First-principles data

Formula & Case & Theory & Remark & Harmonic wavenumber [cm-1] & Harmonic wavenumber with D in place of H [cm-1] \\
\hline
amorphous InGaZnO4 with 6.9 OH per nm² & band of the skeletal bend at Al bonded to four O (mixed with the Ga-O stretch of O bonded to Al, Ga and Zn; the higher in wavenumber of 2 such; one mode per cell) at the reacting site after the step O-AlMe(OiPr)* + H2O → O-Al(OH)(OiPr)* + CH4 (earlier: AlMe2(OiPr) monomer binds at O-H and loses Me as CH4), 1.2 nm² cell & r2SCAN+rVV10 & such values missed their lab check in r2SCAN+rVV10; one small patch, and a learned potential made the glass; the product may have lower forms; less sure, as it couples to atoms that were held & 537 & 539 \\